{"formula": "fluorinated bixbyite In2O3(111), with 3.4 bridging F per nm²", "case": "recoil ejection of F from the surface, kick 25° from the outward normal at a random open azimuth to the F atom, which has 2 F-In bonds to the surface and is outermost, 1.78 nm² cell at 0 K, one trajectory after a recoil of 6.572 eV", "xc": "r2SCAN molecular dynamics", "height of the F atom above its initial position at 7.82 fs [Å]": 0.57, "height of the F atom above its initial position at 15.06 fs [Å]": 1.04, "height of the F atom above its initial position at 24.56 fs [Å]": 1.55, "height of the F atom above its initial position at 35.47 fs [Å]": 2.03, "height of the F atom above its initial position at 49.54 fs [Å]": 2.55, "height of the F atom above its initial position at 64.84 fs [Å]": 3.03}